Simulation summary

Calculations on L12 Pt3In (space group Pm-3m) (+1.6% (111) biaxial strain) with PET-OMAD-S (machine-learned potential) yield a lowest optical phonon frequency at Γ (imaginary shown as negative) of 99.20 1/cm. With SevenNet-l3i5 (machine-learned potential), we obtain for hexagonal LaAuAs (space group P63/mmc) (cell parameters taken from LaPdAs) a lowest optical phonon frequency at Γ (imaginary shown as negative) of -43.98 1/cm. Calculations on orthorhombic In4NAs3 (space group Amm2) (-0.75% (001) biaxial strain) with DFT-PBEsol yield a lowest optical phonon frequency at Γ (imaginary shown as negative) of 34.61 1/cm. Calculations on ilmenite-type MnNiO3 (space group R-3) (-3% (0001) biaxial strain) with DFT-HSE06 yield a lowest optical phonon frequency at Γ (imaginary shown as negative) of 201.3 1/cm.